francium strontium fluoride (Fr<sub>4</sub>Sr<sub>3</sub>F<sub>10</sub>) in I4/mmm, tetragonal
functional: DFT (r2SCAN)
electrons per atom (filled shells, F 2p): 5.8
band centre from the valence band top (filled shells, F 2p): -0.75 eV

Hf5IrZn4 in P4/mmm
functional: DFT (r2SCAN)
states at Fermi level with spin-orbit coupling: 0.32 per eV per atom
cohesive energy with spin-orbit coupling: 4.63 eV/atom

Cs<sub>5</sub>Au<sub>2</sub>OI in Immm, orthorhombic
functional: DFT (r2SCAN)
r2SCAN gap without the coupling: 1.20 eV

In5Sn2Bi5 in C2/m, 119Sn Mössbauer spectrum
functional: r2SCAN+rVV10
isomer shift against CaSnO3 or SnO2 (Sn): 2.76 mm/s
quadrupole splitting (Sn): 0.37 mm/s
field gradient Vzz (Sn): -4.20 ×10²¹ V/m²
field gradient's asymmetry (Sn): 0.58

intermetallic Zr<sub>3</sub>AuZn<sub>8</sub> in R3m, rhombohedral
functional: DFT (r2SCAN)
mean Bader charge (Zr): 1.24 e
mean Bader charge (Au): -0.90 e
mean Bader charge (Zn): -0.35 e

intermetallic ScPd<sub>5</sub>Zn<sub>2</sub> in I4/mmm, tetragonal
functional: DFT (r2SCAN)
interband ε2 (0.5 eV): 61
interband ε2 (0.75 eV): 54
interband ε2 (1 eV): 37
interband ε2 (1.25 eV): 19
interband ε2 (1.5 eV): 20
interband ε2 (2 eV): 21

TlPuO3(SeO3) in P1
functional: DFT (r2SCAN)
computed least direct gap: 1.67 eV
computed band gap with spin-orbit coupling: 1.22 eV

Mg3FeRh4 in Pmmm
functional: DFT (r2SCAN)
resistivity times mean free path along worst axis: 44.8 ×10⁻¹⁶ Ω m²

intermetallic Y<sub>2</sub>MnCo<sub>2</sub> in Immm, orthorhombic
functional: DFT (r2SCAN)
states at the Fermi level: 0.50 per eV per atom

uranium copper antimonide (UCuSb<sub>2</sub>) in P2<sub>1</sub>/m, monoclinic
functional: DFT (r2SCAN)
band centre from the Fermi level (filled shells, Sb 5s): -9.65 eV
electrons per atom (filled shells, Sb 5p): 3.4
band centre from the Fermi level (filled shells, Sb 5p): -3.18 eV

platinum boride (Pt<sub>4</sub>B) in P4/nmm, tetragonal
functional: DFT (r2SCAN)
permittivity at 633 nm (ε1): -12
permittivity at 633 nm (ε2): 20

platinum indium silicide (PtInSi) in P4/nmm, tetragonal
functional: DFT (r2SCAN)
states at the Fermi level per eV per atom of its element (Pt 5d): 0.15
states at the Fermi level per eV per atom of its element (In 5s): 0.049
states at the Fermi level per eV per atom of its element (In 5p): 0.28
states at the Fermi level per eV per atom of its element (Si 3p): 0.27